{"formula": "Ba2Cu2Se3", "sg": "R-3m", "xc": "r²SCAN", "V/N [Å³ per atom]": 26.3}
{"formula": "ZrAg3Si", "sg": "Cmcm", "case": "treated as non-magnetic", "xc": "r²SCAN", "V/N [Å³ per atom]": 18.3}